{"compound": "2H-SiGe", "method": "HSE06", "computed minimum direct band gap [eV]": 1.139}
{"compound": "α-beryllium chloride", "space_group": "Ibam", "method": "r2SCAN+D3(BJ)", "computed minimum direct band gap [eV]": 7.390}
{"compound": "cubic perovskite cesium cadmium fluoride", "space_group": "Pm-3m", "system": "+3% (111) biaxial strain, out-of-plane dimension fixed", "method": "HSE06@PBE", "computed minimum direct band gap [eV]": 5.923}
{"compound": "In3AlN4", "space_group": "P-43m", "system": "on the lattice of Ga3AlN4", "method": "HSE06", "computed minimum direct band gap [eV]": 2.641}